Calculations on CaPdGa2Ge (I4mm) with HISS yield an electronic DOS in a window of about ±0.2 eV centered on the Fermi energy of 0.185 states/eV per atom.
Calculations on trigonal Ge3S2Te4 (P3m1) (at 4 GPa) with DFT-LDA yield an electronic DOS in a window of about ±0.2 eV centered on the Fermi energy of 0.591 states/eV per atom.
With r2SCAN meta-GGA, we obtain for monoclinic SnGa3Ag2 (C2/m) an electronic DOS in a window of about ±0.2 eV centered on the Fermi energy of 0.344 states/eV per atom.
With r2SCAN meta-GGA, we obtain for orthorhombic Pt5Cr (Cmmm) an electronic DOS in a window of about ±0.2 eV centered on the Fermi energy of 1.224 states/eV per atom, a degree of spin polarisation around EF of 38.23 % and a largest local spin magnetic moment μ_spin of 3.060 μB.